[r2SCAN] Ag8 Ga8 S8 Se7 Te1 [P1, #1], (101) facet: surface energy = 0.38 J/m2
[r2SCAN] VZn2 [I4/mmm], (109) surface: surface energy = 1.66 J/m2
[r²SCAN+rVV10] cesium strontium hydride (CsSrH3) [Pm-3m, #221], (110) facet: surface energy = 0.50 J/m2
[r²SCAN+rVV10] B2 ScCu [Pm-3m], (211) surface: surface energy = 1.71 J/m2
[r2SCAN] strontium thulium tantalum oxide (Sr2TmTaO6) [P21/c, #14], (111) facet: surface energy = 1.33 J/m2
[r2SCAN] hafnium rhenium oxide (Hf15ReO32) [P1, #1], (1-11) facet: surface energy = 1.58 J/m2
[r2SCAN] Ti2CdC [P63/mmc], (0001) surface: surface energy = 1.60 J/m2
[r2SCAN] MgAgAl intermetallic [Amm2, #38], (311) facet: surface energy = 0.97 J/m2
[r2SCAN] VW intermetallic [Cmmm, #65], (112) facet: surface energy = 3.40 J/m2
[r2SCAN] platinum cadmium germanide (Pt7CdGe2) [I4/mmm, #139], (116) facet: surface energy = 1.37 J/m2
[r²SCAN+rVV10] La2Ni2Ag [Cmmm], (061) surface, no spin: surface energy = 1.10 J/m2
[r2SCAN] cadmium beryllium selenide (CdBeSe2) [Pna21, #33], (320) facet: surface energy = 0.37 J/m2
[r²SCAN+rVV10] Cu2Al2Te3Se [C2], (20-1) surface: surface energy = 0.58 J/m2
[r2SCAN] Cu3 Se2 Te2 V1 [Cmm2, #35], (110) facet: surface energy = 0.45 J/m2
[r2SCAN] cobalt aluminum germanide (Co4AlGe3) [R3, #146], (21-31) facet: surface energy = 1.65 J/m2
[r2SCAN] As2 C3 Zr5 [R-3m, #166], (01-15) facet: surface energy = 1.79 J/m2